## CsCl-type IrAl, Σ3 (112)[11̄0] symmetric tilt GB, tensile test normal to the boundary, 0 K, zero in-plane strain, 40-site bicrystal, min. width 4.2 Å, GB separation 12 Å
RPBE results
remark: not checked against measurements
change in ideal tensile strength relative to the perfect crystal pulled the same way in its primitive cell: -12.1 %

## c-indium oxide, N(O), N↑ − N↓ equivalent to 0 μB at q = +1 and 1 μB at q = 0
HSE06 hybrid DFT results
remark: one charge is never the lowest (negative U)
total mass-weighted distortion ΔQ (+1/0): 5.76 amu^½ Å
largest shift in atomic position between the relaxed +1 and 0 charge states: 0.80 Å

## a single Pd adatom at a B step (with a triangular microfacet) of Au(111)
DFT (PBEsol) results
E(step foot) − E(terrace): -0.836 eV

## amorphous Ga-Zn oxide (Ga:Zn = 5:1), H atom (neighbours Zn at 1.64 Å (which has 3 O), Ga at 1.76 Å (4 O); nearest O at 2.29 and 2.39 Å) at an O vacancy with one H 2.2 Å away (charge -1; as H on metal; the missing O was bonded to 2 Ga and 1 Zn; the metals nearest to the vacant site are Ga at 1.4 Å, Ga at 1.6 Å, Zn at 2.4 Å, Ga at 2.7 Å and Zn at 3.1 Å)
HSE06 on r2SCAN geometries results
remark: such values missed their lab check, which had only other elements; a learned potential made the glass; metals trap two of the electrons
²H C_Q: 0.087 MHz
ηQ: 0.13

## baddeleyite-type hafnium oxide, (Ta(Hf) + Ca(Hf)) complex, charge 0, spin 1/2, about C1 symmetry, nucleus: Ta with 7 O at 1.87 to 2.24 Å, part of the defect, 3.85 Å from the atom with the most spin
DD-PBE0 on HSE06 geometries results
remark: transition-metal guests' couplings missed their lab check; this charge is never the stable one; the PAW potential made test molecules' isotropic parts too large; the isotropic part lacks core polarization
isotropic hyperfine coupling constant of ¹⁸¹Ta: -0.36 MHz

## gaseous NiOCl, name: chlorooxonickel
G0W0@ωB97X-D3(BJ)//ωB97X-D3(BJ) results
remark: not checked against measurements
BE of occupied level 7 (levels counted from the highest, degeneracies grouped): 13.0 eV
BE of occupied level 8 (levels counted from the highest, degeneracies grouped): 13.2 eV
BE of occupied level 9 (levels counted from the highest, degeneracies grouped): 13.4 eV
BE of occupied level 10 (levels counted from the highest, degeneracies grouped): 13.6 eV
BE of occupied level 11 (levels counted from the highest, degeneracies grouped): 13.7 eV
BE of occupied level 12 (levels counted from the highest, degeneracies grouped): 14.6 eV

## clean InP (110) facet, reaction GeH4(g) → GeH3* + H* (dissociative adsorption; GeH3 goes to the In atom and H to the P atom) at two bonded surface atoms (bare In and bare P), 1.47 nm² slab cell
r2SCAN+rVV10 results
ZPE correction to the activation barrier, relative to the adsorbed state: -0.11 eV
ZPE contribution to the saddle-point energy relative to the separated reactants: -0.08 eV
ΔZPE_ads before reaction: 0.03 eV
ΔZPE of reaction (separated reactants → product): 0.04 eV

## Br-passivated Si(001)-(2×1), neutral Bi atom on Si's site, 2.36 nm² slab cell
RPBE//r2SCAN+rVV10 results
remark: r2SCAN+rVV10 missed its lab check
ΔE_seg (L9 → L1, surface layer), <0 favourable: -0.68 eV
E_seg, 9th → 2nd layer (negative if favorable): -0.20 eV
E_seg(9→3), inter-row site, negative = favourable: -0.14 eV
segregation energy to the 3rd atomic layer from the 9th, under a dimer row (negative = energetically favored): 0.06 eV
segregation energy from the ninth to the fourth atomic layer (between the dimer rows), negative if favourable: -0.18 eV
segregation energy from the ninth to the fourth atomic layer (under a dimer row), negative if favourable: 0.10 eV

## surface reaction Al(CH₃)₂Cl₂(ads) + NiCl(ads) → Al(CH₃)Cl₂(ads) + Ni(CH₃)Cl(ads) on Al-terminated NiAl(100)
rev-vdW-DF2 results
remark: this method missed its lab check; the saddle is only one stage's, and another may be higher; DFT didn't follow the whole path
activation barrier from reactants adsorbed at infinite separation: 0.36 eV

## zircon-type hafnium silicate, (Ti(Hf) + F(O)) complex, charge 0, spin 1/2, about Cs symmetry, nucleus: O with 1 Si at 1.62 Å, 1 Ti at 2.01 Å and 1 Hf at 2.21 Å, 2.01 Å from the atom with the most spin
HSE06 hybrid DFT results
¹⁷O A_iso: 6.20 MHz
anisotropic ¹⁷O hyperfine coupling constant b (A∥ = a + 2b): -1.49 MHz
∫(ρ↑ − ρ↓) dV over the atom's Voronoi cell: 0.014 electrons
integrated s spin density inside the atomic PAW sphere: -0.001 electrons
Np↑ − Np↓ in the atom's PAW sphere: -0.001 electrons

## gaseous AsH(NHMe)2, name: bis(methylamino)arsine
binary-encounter-Bethe (BEB) theory on G0W0 levels//ωB97X-D3(BJ) results
remark: not checked against measurements
electron-impact TICS at 70 eV: 15.9 Å²
electron-impact TICS at 100 eV: 15.3 Å²
electron-impact TICS at 200 eV: 11.9 Å²
electron-impact TICS at 500 eV: 6.91 Å²
electron-impact TICS at 1000 eV: 4.16 Å²

## argutite (germanium dioxide), Hg(Ge), charge +1, spin 1/2, about D2h symmetry, nucleus: Hg with 6 O at 2.00 to 2.08 Å, part of the defect and with the most spin
DD-PBE0 on HSE06 geometries results
∫(ρ↑ − ρ↓) dV over the atom's Voronoi cell: 0.235 electrons

## F loss from AlF₃* to give AlF₂* and F* on the Al-terminated (110) facet of Al₃Ta already carrying 8.6 C adatoms per nm², simulation cell of 1.4 nm² in the surface plane
harmonic transition-state theory on RPBE//rev-vdW-DF2 results
remark: the surface itself rearranges; the layer rearranges into a lower form than its reference; the layer has a lower arrangement that the search missed; counts from the reactant's rearranged layer; the top may be too high, as its layer is in a higher form than the reactant's; may include a further rebuilding of the surface
log10(k1/s⁻¹), forward step, T = 200 °C: 6.9
log10(k1/s⁻¹), forward step, T = 300 °C: 8.1
log10(k1/s⁻¹), forward step, T = 400 °C: 8.9

## reaction Ir(MeCp)(cod)* → Ir(cyclo[CCH2CH2CHCHCH2CH2CH])(MeCp)* + H* on Ir(111) precovered with 5.0 O per nm², 1.61 nm² cell, cod: 1,5-cyclooctadiene
rev-vdW-DF2 results
remark: this method missed its lab check on clean surfaces' barriers; any barrier to entering the layer is left out
transition-state energy referenced to the vapour-phase reactant: -0.57 eV

## amorphous In-Ga-Zn oxide (In:Ga:Zn = 1:4:1), O atom (neighbours Ga at 1.86 Å (which has 4 O), Ga at 1.96 Å (3 O), In at 2.14 Å (6 O); 2.28 Å from the defect) at an O vacancy (charge 0; the missing O was bonded to 3 Ga; nearest metals Ga at 1.2 Å, Ga at 1.7 Å, Ga at 3.0 Å, Zn at 3.1 Å and Ga at 3.5 Å)
r2SCAN with a full core hole results
remark: such values missed their lab check; a learned potential made the glass
shift in the O K-edge absorption threshold with respect to the same atom without the defect: 0.13 eV
O K-edge XAS spectral centroid relative to that of the same atom in the absence of the defect: -0.28 eV

## HZO (HfZrO₄) in Pc, No. 7, (Hᵢ + Sc(Hf)) complex, N↑ − N↓ equivalent to 1 μB at q = -1 and 0 μB at q = -2
DD-r2SCAN results
remark: one charge is never the lowest (negative U); a lower electronic state was found; such values missed their lab check
vertical photoionisation energy for electron release from charge state -2: 5.22 eV

## amorphous InGaZnO₄ with a low mass density of 5.24 g cm⁻³, hydroxyl's O at interstitial H (charge +1)
r2SCAN with a full core hole results
remark: such values missed their lab check; a learned potential made the glass; some sites aren't minima in HSE06; some sites include a lasting rearrangement of the glass
displacement of the oxygen K-edge absorption threshold energy from the same atom's defect-free value, maximum over 36 sites: 2.70 eV
site-to-site variation in the shift of the oxygen K-edge onset (1σ, 36 sites): 0.31 eV
shift in the O K-edge absorption threshold from that of the same atom with no defect, average of the 5 sites with bonds to 1 gallium and 1 zinc atoms: 1.65 eV
edge-onset shift of the O K-edge X-ray absorption, same atom with versus without the defect, mean over 4 sites bonded to 2 In: 1.85 eV
shift in the O K-edge absorption threshold from that of the same atom with no defect, average of the 6 sites with bonds to 2 indium and 1 zinc atoms: 2.08 eV
shift in the O K-edge absorption threshold from that of the same atom with no defect, average of the 5 sites with bonds to 1 indium and 1 gallium atoms: 2.08 eV

## atomic O adsorbed on Ru(0001) precovered with 2.9 CH2CHCH2 per nm², 1.02 nm² cell
optB88-vdW//rev-vdW-DF2 results
remark: the same calculation in rev-vdW-DF2 missed its lab check on clean surfaces
formation energy with H₂O(g) and H₂(g) as reference states: -0.78 eV
adsorption energy penalty vs. the clean surface (positive = weaker binding): -0.10 eV

## molybdenite (molybdenum disulfide) in P6₃/mmc, No. 194, (Hᵢ + Ta(Mo)) complex, 2H structure, lattice parameters fixed at measured values, net charge 0
r2SCAN meta-GGA results
remark: such values missed their lab check, which had only other elements
initial-state S 2p core-level binding-energy shift relative to the perfect crystal, averaged over 4 atoms 2.3 Å from the defect center: -0.17 eV
initial-state Mo 3d core-level binding-energy shift relative to the perfect crystal, averaged over 2 atoms 2.4 Å from the defect center: 0.31 eV
initial-state ΔEB(S 2p) w.r.t. perfect crystal (avg. of 2 atoms at r = 3.2 Å from defect center, lower-valued of 2 site types at this r): -0.28 eV
mean S 2p BE shift vs. defect-free bulk in the initial-state approximation (2 atoms 3.2 Å from the defect centre, higher-valued of 2 groups at this distance): 0.15 eV
initial-state Mo 3d core-level binding-energy shift relative to the perfect crystal, averaged over 2 atoms 3.3 Å from the defect center: -0.08 eV
initial-state Mo 3d core-level binding-energy shift relative to the perfect crystal, averaged over 2 atoms 4.0 Å from the defect center: -0.14 eV

## an O vacancy near the interface of Al2O3 on 4H-SiC(0001), 0.8 Å into the amorphous Al2O3 from interface 1, the Si face, (0001), of 4H-SiC against Al2O3
HSE06 hybrid DFT results
remark: one site in one model; a metastable level; a lower structure may be missing; this method missed its lab check
position of the +2/+1 charge transition level relative to the valence-band maximum of 4H-SiC: 1.21 eV

## CoSi in P213, free-standing 1.75 nm thick (100) film, 32 atomic layers, both faces Co/Si-terminated and cut 0.87 Å above the next Co/Si layer, with 5.2 N atoms/nm² adsorbed in an ordered layer on the top face
PBEsol on rescaled r2SCAN geometries results
remark: functionals differ widely on its moments
DOS(EF) normalised by the number of atoms in the conductor: 0.396 states/(eV atom)

## Si(100)-(2×1), with one H on each dimer atom, reaction Si-H* + SiMe3(NHSiMe3) → Si-NHSiMe3* + SiHMe3 (ligand's swap with surface hydrogen), 1.18 nm² cell
r2SCAN+rVV10 results
remark: its k-points omit Γ, so the gap may be too wide
post-reaction slab LUMO (vs. vacuum, any volatile product removed): -3.20 eV

## beta-Ga2O3 in C2/m, interstitial H next to interstitial O, net spin 0 μB at charge +1 and 1 μB at charge 0
HSE06 hybrid DFT results
remark: a lower electronic state was found; one charge is never the lowest (negative U); one vibration describes it poorly; the host also self-traps holes; such barriers missed their lab check, and real ones can be far lower
classical hole-capture energy barrier from the crossing of the configuration-coordinate curves, initial charge 0: 0.00 eV

## amorphous 1:1:2 indium-gallium-zinc oxide, In atom (bonded to 6 O at 2.07 to 2.52 Å), pristine structure from quench run 8
HSE06 on r2SCAN geometries results
remark: such values missed their lab check, which had only other elements; a learned potential made the glass
¹¹⁵In NQCC (C_Q): 358 MHz

## substitutional C on an O site with added H near the amorphous Al₂O₃/amorphous InGaZn₄O₇ interface, at a depth of 0.3 Å in amorphous Al₂O₃ from interface 1
HISS results
remark: one site in one model; includes a wider rearrangement of the stack; the same calculation in HSE06 missed its lab check
Et − Ev (+3/+1), a-InGaZn₄O₇: 2.95 eV

## excess Ni atom dissolved in P-doped SiO2 glass with P:Si of 1:8, net charge 0, mean of the cells
r2SCAN meta-GGA results
remark: the glass is a bond-switching model; an electronic state is unsure
atoms-in-molecules charge of Ni at the migration TS: 0.31 e
net spin moment at the migration saddle point: 0.7 μB
nearest-neighbour distance of Ni at the migration saddle point: 1.92 Å
E_strain(TS) of the amorphous host, migration: 1.29 eV

## 26.5 O per nm² adsorbed on fully H-capped Ge(110) (one H on every topmost Ge), lateral cell area of 1.36 nm²
r2SCAN+rVV10 results
remark: a rebuilt layer, which a real surface needn't reach
average Bader charge on added O atoms coordinated to 2 Ge: -1.27 e
mean O-Ge bond length for added O bonded to 2 Ge: 1.777 Å

## Ge dangling bond with three O back-bonds plus an added H atom near the interface between GeO₂ and Ge(001), at a depth of 3.6 Å in amorphous GeO₂ from interface 2
r2SCAN meta-GGA results
remark: one site in one model; this method missed its lab check
length of the Ge-H bond, charge 0: 1.514 Å
Ge-H stretch harmonic vibrational frequency in the 0 charge state: 2205 cm^-1
anharmonic ν(Ge-H), q = 0: 2142 cm^-1
harmonic vibrational frequency of the Ge-D stretch, charge 0: 1571 cm^-1
anharmonic Ge-D stretch wavenumber at charge state 0: 1538 cm^-1

## adsorbate-free rutile TiO₂(110), reaction H2O → OH* + H* (dissociative adsorption), 1.15 nm² slab cell
RPBE//r2SCAN+rVV10 results
remark: r2SCAN+rVV10 missed its lab check on barriers; sensitive to the slab's thickness
activation energy from the adsorbed state: 0.30 eV
apparent barrier referenced to separated reactants: -0.10 eV
ΔE‡_rev: 0.41 eV

## polar orthorhombic Hf₀.₅Zr₀.₅O₂ (space group Pca2_1) with 6.25% of the cations replaced by La and 3.12% of the anions replaced by Cl, 0 GPa, Hf₁₅Zr₁₅La₂O₆₂Cl₂ quasirandom supercell, single configuration
r2SCAN+rVV10 results
ECN(O): 3.3
d_mean(O), bond length: 2.147 Å
ECN(Cl): 3.3
d_mean(Cl), bond length: 2.549 Å

## dinickel silicide (Ni₂Si) in Pnma, No. 62, interstitial Cl diffusion, direction of minimum diffusion coefficient: [001]
PBEsol + harmonic transition-state theory on rescaled r2SCAN geometries and vibrations results
remark: not checked against measurements; the small cell strains the interstitial, raising its energy; the small cell strains the saddle, raising its energy; an unconverged hop may be higher; most of the impurity would be trapped at vacancies, so a measured diffusivity would be lower
common logarithm of the diffusion constant in m² s⁻¹ at 100 °C: -17.3
common logarithm of the diffusion constant in m² s⁻¹ at 400 °C: -12.6
common logarithm of the diffusion constant in m² s⁻¹ at 800 °C: -10.4
effective activation energy of diffusivity, −kB d(ln D)/d(1/T), at 400 °C: 0.78 eV
base-10 logarithm of the Arrhenius prefactor for diffusion in m²/s at 400 °C: -6.8

## ScAl in Pm3̄m, No. 221, vacancy-assisted Ru migration, substitutional on the Al site, paired with V_Al
RPBE on r2SCAN geometries results
remark: not checked against measurements; the whole cell distorts, so it may depend on the cell's size; an upper bound; activation energies built on it missed their lab check
activation energy for migration in three dimensions: 2.54 eV
highest transition-state energy among the impurity hops, referenced to the ground-state impurity–vacancy complex: 2.37 eV